Calculated properties

Calculations on Ba4Co in No. 221 with r2SCAN yield a bulk modulus of 11 GPa.
With LDA, we obtain for VSe2 in No. 160 (on the lattice of TaSe2) a magnetic moment of 0.3 μB per atom.
With PBEsol+U+SOC, we obtain for La3PbB in Pm-3m (on the lattice of Tm3PbB) a density of states within about 0.2 eV of the Fermi level of 0.441 states/eV per atom.
With PET-OMat-S (machine-learned potential), we obtain for NiPt4Al5 in No. 156 (remark: without LO-TO splitting) a highest zone-center phonon of 397 cm⁻¹.
With PBEsol, we obtain for YSn2 in No. 141 a volume of 28 Å³ per atom.
Calculations on Cd3ZnSSe3 in No. 156 with PET-MAD-S 1.6 (machine-learned potential) yield an elastic constant C44 of 14.97 GPa, a Poisson's ratio (Hill average) of 0.353, a longitudinal speed of sound in a polycrystal of 3.773 km/s, a transverse speed of sound in a polycrystal of 1.799 km/s and an elastic Debye temperature of 202.3 K.
Calculations on Hf3TiS8 in R-3m with PBEsol yield an electron effective mass of 0.51 electron masses.
Calculations on GaAl4PAs4 in No. 160 with PBEsol yield a calculated band gap of 1.2 eV.
With r2SCAN, we obtain for BaCuAg2In in I4mm a lattice constant a of 4.951 Å, a lattice constant c of 9.935 Å, a density of 7.246 g/cm³, a mean distance to the nearest neighbour of 2.812 Å, a shortest distance from Cu to its first shell of neighbours of 2.632 Å and a longest distance from Cu to its first shell of neighbours of 2.668 Å.
Calculations on Hf2Zr2TiO10 in R3m with MACE-MPA-0 (machine-learned potential) yield a lowest optical phonon at the zone centre (negative if imaginary) of -100.6 cm⁻¹.
With HSE06, we obtain for D023 Pd3In (+1% biaxial strain in the (001) plane) (remark: doubtful: the average over energy may be far from the value at the Fermi level itself, and can even change the other way) a density of states within about 0.2 eV of the Fermi level of 0.130 states/eV per atom.
Calculations on Sn2V2SSe7 in P3m1 (on the lattice of Ti2V2SSe7) with r2SCAN+D3(BJ) yield a mean distance to the nearest neighbour of 2.567 Å and a mean distance from the Sn site to its 6 nearest neighbours of 2.664 Å.
Calculations on TaCo2Ni in No. 119 with HISS yield a magnetic moment of 0.7 μB per atom.
Calculations on TaNb2MoW12 in Fmmm (at 8 GPa) with HSE06 yield a volume of 16 Å³ per atom.
Calculations on ScCo2NbO6 in No. 146 with PBE+U yield a formation energy of -2.6 eV per atom.
With LDA, we obtain for Co2Pd2Pt in No. 107 a density of states within about 0.2 eV of the Fermi level of 1.129 states/eV per atom, a spin polarisation near the Fermi level of -31.47 %, a largest spin moment on one atom of 1.803 μB, a magnetocrystalline anisotropy (positive for an easy axis) of 0.127 meV/atom, a magnetocrystalline anisotropy per volume (positive for an easy axis) of 1.600 MJ/m³ and an orbital moment of the most magnetic element of 0.068 μB.
With r2SCAN-L, we obtain for Pt5InGe in No. 123 a density of states within about 0.2 eV of the Fermi level of 0.457 states/eV per atom.
With r2SCAN, we obtain for Y2TiHf3Ir6 in No. 71 a density of states within about 0.4 eV of the Fermi level of 0.612 states/eV per atom.
Calculations on ZrRhAl in No. 189 with r2SCAN yield a formation energy of -0.9 eV per atom.
Calculations on EuSrTi2O6 in I-42m with mBEEF yield a density of states within about 0.2 eV of the Fermi level of 1.046 states/eV per atom, a spin polarisation near the Fermi level of 96.25 % and a largest spin moment on one atom of 6.604 μB.
Calculations on BaCu4P2 in R-3m (-3% biaxial strain in the (0001) plane, other dimensions held) with HSE06 yield a density of states within about 0.2 eV of the Fermi level of 0.167 states/eV per atom.
With r2SCAN+D3(BJ), we obtain for Pt3PdTe8 in No. 166 a density of states within about 0.4 eV of the Fermi level of 0.322 states/eV per atom.
Calculations on delta-Al3Ni2 in P-3m1 (+1.5% shear strain between [1-100] and [0001]) with AM05 yield a density of states within about 0.2 eV of the Fermi level of 0.260 states/eV per atom, an energy relative to the unstrained cell of 0.866 meV/atom and a shear stress of 1.411 GPa.
With PBEsol, we obtain for Cd2OSe in No. 129 a formation energy of -0.7 eV per atom.